Calculated properties

[r2SCAN+rVV10] Si0.5Ge0.5(100) (2×1) reconstruction with one H on each atom of the dimers, etch step (*Ge)2(*GeH)SiF + HF(g) + H2O(g) → (*Ge)2SiF2 + *GeH2 + H2O(g) (HF breaking the Si-Ge dimer bond, with H2O as the proton's relay), starting geometry around one Si atom: Si-F bond of 1.61 Å, Si-Ge bonds of 2.38, 2.39 and 2.45 Å, in a cell of 1.22 nm² (remark: one random arrangement of the alloy): zero-point correction to the co-adsorption energy of both molecules before reaction = 0.17 eV, zero-point correction to the reaction energy (from the separated reactants to the separated products) = 0.03 eV
[HSE06 on r2SCAN geometries] a-In–Ga–Zn–O with cation ratio In:Ga:Zn = 2:2:1, O atom (bonded to 2 In and 1 Ga; 2.53 Å from the defect) at interstitial H (charge +1; as a hydroxyl; nearest metals Ga at 2.4 Å, In at 2.5 Å, Ga at 2.5 Å, Zn at 2.6 Å and Ga at 2.9 Å) (remark: such values missed their lab check; a learned potential made the glass): quadrupole coupling C_Q of ¹⁷O = 6.06 MHz
[ωB97M-V/SMD//B3LYP-D4] aqueous cleavage of the Hf-O bond of Hf(OH)3-OTi(OH)3 (a cluster model of doped or mixed HfO2) by HF2⁻, +3 explicit H₂O, c(etchant) = 1 mol/L, metal first coordinates the entering group, alternative to the most favorable path found (remark: this method missed its lab check; the vibrations don't confirm a saddle; the metal has fewer neighbors than in many solids, so may react far more easily than its film; the metal may hold too few waters; ωB97M-V's barriers on metals are below measured ones; forms with a further bridge, which can be much lower, were left out): Gibbs energy barrier at 25 °C (largest rise from the reactants or any minimum reached first) = 80.3 kJ/mol
[CCSD(T)//PBE0-D3(BJ)] gas-phase reaction GeMe3(O2CH) → GeHMe3 + CO2 (remark: not checked against measurements): activation enthalpy at 298 K (one step) = 206.7 kJ/mol
[PBEsol ΔSCF on r2SCAN+rVV10 geometries] amorphous Al2O3 surface with OH at an areal density of 7.2 nm⁻², O atom (bonded to C, and to Al of the surface) of intact adsorbed EtCOOH, surface coverage 0.90 nm⁻² (remark: not checked against measurements; one small patch, and a learned potential made the glass; the surface is metastable, as it has a lower form): core-level O 1s binding-energy shift (relative to O bonded to C in gaseous EtCOOH) = -0.02 eV
[LDA] Hf0.5Zr0.5O2:(Gd,F) in the polar Pca2₁ phase, 3.12% cation-site Gd and 1.56% anion-site F, zero external stress, single Zr16Hf15GdO63F SQS cell, concerted ferroelectric switching by O migration across the cation layers via Pbcm (remark: the same calculation in r2SCAN+rVV10 missed its lab check; real films switch at far lower fields): intrinsic coercive field from the path's steepest slope (forward) = 16.1 MV/cm, intrinsic coercive field from the path's steepest slope (backward) = 16.1 MV/cm
[ωB97M-V//ωB97X-D3(BJ)] dissociation of gaseous Ru(C2H4) into Ru and C2H4 (remark: not checked against measurements; an atom's spin-orbit lowering may be too small): bond dissociation energy at 0 K = 1.55 eV
[r2SCAN ΔSCF on r2SCAN+rVV10 geometries] hydroxylated monoclinic HfO2 (-111) facet with 2.3 terminal OH and 2.3 μ-OH groups per nm², C atom (in C8H25N4Sn; bonded to 3 H and N; one of 8 alike) of reacted Sn(NMe2)4 (turned into C8H25N4Sn (with H from the slab, on Hf and O)), surface coverage 0.76 nm⁻² (remark: its lab check passed, but had no case like this; other products may be lower): core-level C 1s binding energy (from the vacuum level of the adsorbate-free surface, calibrated to one measured line) = 290.56 eV
[unimolecular rate theory on r2SCAN-D4//PBE0-D3(BJ)] gaseous cyclo[C(CH2CH3)CH2CH2CH2CH], 10 Pa mixed with 100 Pa of N2 (remark: the same calculation in ωB97M-V missed its lab check on main-group rates; faster routes may be missing): log10 of an upper bound on the total one-step unimolecular decomposition rate in s⁻¹ (100 °C) = -18.4, log10 of an upper bound on the total one-step unimolecular decomposition rate in s⁻¹ (200 °C) = -11.1, log10 of an upper bound on the total one-step unimolecular decomposition rate in s⁻¹ (300 °C) = -5.9, log10 of an upper bound on the total one-step unimolecular decomposition rate in s⁻¹ (400 °C) = -2.2, temperature at which an upper bound on the total one-step unimolecular decomposition rate reaches 0.01 s⁻¹ = 405 °C
[HSE06] Mg on Ga's site with added H near the interface of amorphous Al2O3 on amorphous InGa3Zn2O8, 2.3 Å into the amorphous InGa3Zn2O8 from interface 1 (remark: one site in one model; not checked against measurements): binding energy (positive if bound) relative to a free H atom (charge 0 before and after) = 5.08 eV, binding energy (positive if bound) relative to a free H atom (Fermi level at the VBM of amorphous InGa3Zn2O8) = 5.08 eV, binding energy (positive if bound) relative to a free H atom (Fermi level at mid-gap of amorphous InGa3Zn2O8) = 4.61 eV, binding energy (positive if bound) relative to a free H atom (Fermi level at the CBM of amorphous InGa3Zn2O8) = 3.18 eV
[scalar-relativistic ωB97M-V] Sc + Fe system (two neutral atoms in free space), lowest electronic state found, relative to the separated-atom limit (remark: not checked against measurements): interaction energy (1.1 Å apart) = 30.71 eV, interaction energy (1.2 Å apart) = 16.91 eV, interaction energy (1.3 Å apart) = 8.835 eV, interaction energy (1.4 Å apart) = 4.448 eV, interaction energy (1.5 Å apart) = 2.339 eV, interaction energy (1.6 Å apart) = 0.932 eV
[HSE06 on r2SCAN geometries] a-In–Ga–Zn–O with cation ratio In:Ga:Zn = 1:3:2, O atom (bonded to 2 Ga and 2 Zn at 1.84 to 2.16 Å), melt-quench model no. 4, without defects (remark: such values missed their lab check; a learned potential made the glass; the sign means little, as η is near 1): quadrupole coupling C_Q of ¹⁷O = -3.01 MHz